First-principles data

Formula  Method  Remark  Result
glassy gallium tin indium tungsten oxide (Ga0.43Sn0.26In0.25W0.06O1.72)  DFT-r2SCAN  a learned potential made the glass  static relative permittivity 13.6
amorphous Hf95Al5 oxynitride with 15% N  DFT-r2SCAN  a learned potential made the glass  static relative permittivity 21.9
glassy SiMgON (28.5 at.% Si, 12.2 at.% Mg, 39.1 at.% O and 20.1 at.% N)  r²SCAN+rVV10  a learned potential made the glass  density (d) 2.738 g cm⁻³; Young's modulus (Y) 132 GPa; mean cationic coordination number ⟨CN⟩ 4.18; average nearest-neighbor bond length 1.802 Å; E_form -2.28 eV/atom
glassy Se-Te-Ge (27 at.% Te and 23 at.% Ge, balance Se)  DFT-r2SCAN  a learned potential made the glass  static relative permittivity 11.9
glassy Se-Sn (14 at.% Sn, balance Se)  r²SCAN with HSE06's shift  a learned potential made the glass  refractive index at 1550 nm 2.804
glassy aluminum lanthanum silicon oxide (Al0.5La0.41Si0.09O1.545)  DFT-r2SCAN  a learned potential made the glass  E_form -3.373 eV/atom
glassy LaScAlON (21.4 at.% La, 13.6 at.% Sc, 10.5 at.% Al, 27.3 at.% O and 27.3 at.% N)  DFT-r2SCAN  a learned potential made the glass  static relative permittivity 25.2
glassy hafnium aluminum yttrium oxide (Hf0.51Al0.31Y0.18O1.755)  DFT-r2SCAN  a learned potential made the glass  static relative permittivity 16.1
a-Co-Ta-B (15 at.% Ta and 10 at.% B, balance Co)  DFT-r2SCAN  a learned potential made the glass  density (d) 10.59 g cm⁻³; mean coordination number (MCN) 12.3; average nearest-neighbor bond length 2.519 Å; E_form 0.0367 eV/atom
glassy tantalum tungsten germanium titanium oxide (Ta0.48W0.26Ge0.17Ti0.09O2.5)  r²SCAN with HSE06's shift  a learned potential made the glass  calculated optical gap E_opt from Tauc extrapolation 4.22 eV; refractive index at 633 nm 1.964
glassy hafnium silicon tantalum oxide (Hf0.54Si0.31Ta0.15O2.075)  r²SCAN with HSE06's shift  a learned potential made the glass  calculated optical gap E_opt from Tauc extrapolation 5.16 eV; refractive index at 633 nm 1.884
glassy aluminum silicon hafnium oxide (Al0.68Si0.21Hf0.11O1.66)  r²SCAN+rVV10  a learned potential made the glass  density (d) 3.745 g cm⁻³; Young's modulus (Y) 134 GPa; mean cationic coordination number ⟨CN⟩ 4.61; average nearest-neighbor bond length 1.814 Å; E_form -3.21 eV/atom